Computed values

PuLa₂O₆ in Immm by r2SCAN => magnetisation μ_0M 0.18 T
C₆H₁₈O₆P₃RuS₆ in C2/c by r2SCAN+rVV10 => nearest-neighbour bond length d(H–C) 1.09 Å, nearest-neighbour bond length d(C–O) 1.44 Å, nearest-neighbour bond length d(P–O) 1.58 Å, nearest-neighbour bond length d(P–S) 1.99 Å, nearest-neighbour bond length d(Ru–S) 2.37 Å
Nb3Si2 in P4/mbm by r2SCAN => L* 77, a* (CIELAB colour) 2, yellowness (b*) 4, C* value in CIELAB color space 5
PuLiK₂Cl₆ in P2₁/c by r2SCAN+rVV10 shifted to the HSE06 gap => direct absorption edge (α = 1 μm⁻¹) 3.99 eV, theoretical absorption onset energy minus bandgap 0.33 eV, direct absorption edge (α = 10 μm⁻¹) 6.21 eV, direct optical absorption coefficient α at λ = 589 nm 0.00 per μm, maximum theoretical PV efficiency for a 0.5-micrometer-thick absorber (direct absorption only) 0.1 %